Calculated properties

Formula & Symmetry & System & Functional & Remark & Result \\
\hline
IrSi & Pnma & Zn on Ir's site & PBEsol on r²SCAN geometries & not checked against measurements & Zn impurity formation energy, referenced to bulk Zn and bulk Ir 1.02 eV \\
Mo₃Al & Pm3̄n, #223 & Al-site Sc & PBEsol on r²SCAN geometries & not checked against measurements & Sc impurity formation energy, referenced to bulk Sc and bulk Al 1.71 eV \\
Ta₂N & P3̄1m, #162 & Ta-site Zr & PBEsol on r²SCAN geometries & not checked against measurements & Zr impurity formation energy, referenced to bulk Zr and bulk Ta -0.59 eV \\
Ta₂C & P3̄m1, #164 & C-site Fe, chemical potentials bounded by the elemental phases or spontaneous vacancy formation, competing compounds not considered & r2SCAN & not checked against measurements & Fe impurity formation energy in the Ta-rich limit, referenced to bulk Fe 4.91 eV; Fe impurity formation energy in the C-rich limit, referenced to bulk Fe 7.10 eV \\
TiSi₂ & Fddd, #70 & Cd interstitial & RPBE on r²SCAN geometries & not checked against measurements; it pushes an atom of Si off its site & solution energy of Cd relative to bulk Cd 4.34 eV \\
excess Re atom in non-crystalline Ta₃₉Al₁₄N₄₇ & - & initially placed in the largest voids and relaxed, averaged over sites & RPBE on r²SCAN geometries & not checked against measurements; a learned potential made the glass & solution energy referenced to bulk Re 2.30 eV \\
ZrB₂ & P6/mmm, #191 & Zr-site Ag & PBEsol on r²SCAN geometries & not checked against measurements; may not be converged with the cell's size & Ag impurity formation energy, referenced to bulk Ag and bulk Zr 5.94 eV \\
MoSi2 & I4/mmm & interstitial S, most stable site, S next to 3 Si and 3 Mo, host Si displaced off the lattice sites, S taken from H2S with release of H2 & r²SCAN+rVV10 on rescaled r²SCAN geometries & not checked against measurements & solution energy E_sol excluding zero-point energy 6.55 eV; solution energy including r2SCAN zero-point energy 6.49 eV \\